Compound	System	Functional	Remark	Result
clean Ru(0001) surface	reaction Hf(NMe2)4 → Hf(NMe2)3* + NMe2* (Hf(NMe2)4 = tetrakis(dimethylamido)hafnium) at a full inhibitor layer of benzaldehyde (bound by benzaldehyde → C7H5O* + ½ H2; 2.5 per nm²), less one molecule per cell,, 1.57 nm² cell, gas at 10 Pa	transition-state theory on optB88-vdW//r2SCAN+rVV10	not checked against measurements; the inhibitors move aside, over an unknown barrier; with estimated vibrations	log10 of net reaction events per site per second at 150 °C, disregarding competing reactions -10.2; log10 of net reaction events per site per second at 250 °C, disregarding competing reactions -9.5; log10 of net reaction events per site per second at 350 °C, disregarding competing reactions -9.0
amorphous HfO2 film surface with an areal OH density of 6.7/nm²	reaction [C2H5S]* + HfCl4 → Cl* + [C2H5S]HfCl3 at a full inhibitor layer of ethanethiol (bound by EtSH + OH* → C2H5S* + H2O; 3.3 per nm²), less one molecule per cell,, 1.19 nm² cell, gas at 10 Pa	transition-state theory on HSE06-D3(BJ)//r2SCAN+rVV10	not checked against measurements; from a constrained structure, not a true saddle; in the adsorbed product the ligand only bridges to the surface; one patch of a glass that a learned potential made; the true top may be higher; with estimated vibrations	log10 of net reaction events per site per second at 150 °C, disregarding competing reactions -7.5; log10 of net reaction events per site per second at 250 °C, disregarding competing reactions -3.9; log10 of net reaction events per site per second at 350 °C, disregarding competing reactions -0.1
amorphous Si3N4 slab with NH2 and NH densities of 4.3 and 4.3 nm⁻² bearing the N-MoO2Br* species left when MoO2Br2 reacts with N-H* and gives off HBr	reaction MoO2Br* + H2 → MoHO2* + HBr, 1.16 nm² cell, gas at 10 Pa	transition-state theory on r2SCAN+rVV10	not checked against measurements; its edge-sharing tetrahedra may be unusually reactive; one patch of a glass that a learned potential made; the adsorbed by-product has given its proton to another atom; the precursor's own reaction is doubtful; the slab has a lower form	log10 of net reaction events per site per second at 150 °C, disregarding competing reactions -11.8; log10 of net reaction events per site per second at 250 °C, disregarding competing reactions -9.0; log10 of net reaction events per site per second at 350 °C, disregarding competing reactions -7.1; log10 of net reaction events per site per second at 450 °C, disregarding competing reactions -5.8
amorphous SiO2 film surface with an areal OH density of 4.1/nm²	reaction O-H* + Ru(acac)2(CO)2 → O-Ru(acac)(CO)2* + Hacac (Ru(acac)2(CO)2 = bis(acetylacetonato)dicarbonylruthenium) at a full inhibitor layer of acetic acid (bound by AcOH + OH* → C2H3O2* + H2O; 3.4 per nm²), 1.45 nm² cell, gas at 10 Pa	transition-state theory on r2SCAN+rVV10	not checked against measurements; crowded by its periodic images; from a constrained structure, not a true saddle; one patch of a glass that a learned potential made; other bonds change too; the slab has a lower form; with estimated vibrations	log10 of net reaction events per site per second at 150 °C, disregarding competing reactions -18.8; log10 of net reaction events per site per second at 250 °C, disregarding competing reactions -16.0; log10 of net reaction events per site per second at 350 °C, disregarding competing reactions -14.1
clean W(110) surface	reaction HfCl4 → HfCl3* + Cl* at a full inhibitor layer of HCOOH (bound by HCOOH → CHO2* + ½ H2; 7.4 per nm²), less one molecule per cell,, 1.48 nm² cell, gas at 10 Pa	transition-state theory on rev-vdW-DF2//r2SCAN+rVV10	not checked against measurements; the product can fall back, so it assumes a further step that takes 1 s; with estimated vibrations	log10 of net reaction events per site per second at 150 °C, disregarding competing reactions -11.6; log10 of net reaction events per site per second at 250 °C, disregarding competing reactions -9.5; log10 of net reaction events per site per second at 350 °C, disregarding competing reactions -9.9
amorphous Al2O3 with 7.2 OH per nm²	reaction MoCl5 → MoCl4* + Cl* at a full inhibitor layer of hexanethiol (bound by HexSH + OH* → C6H13S* + H2O; 4.5 per nm²), less one molecule per cell,, 1.11 nm² cell, gas at 10 Pa	transition-state theory on rev-vdW-DF2//r2SCAN+rVV10	not checked against measurements; in the adsorbed product the ligand only bridges to the surface; one patch of a glass that a learned potential made; the product can fall back, so it assumes a further step that takes 1 s; the slab has a lower form; the top may be a constrained point on the way into the layer; with estimated vibrations	log10 of net reaction events per site per second at 250 °C, disregarding competing reactions -12.4; log10 of net reaction events per site per second at 400 °C, disregarding competing reactions -12.7; log10 of net reaction events per site per second at 550 °C, disregarding competing reactions -12.9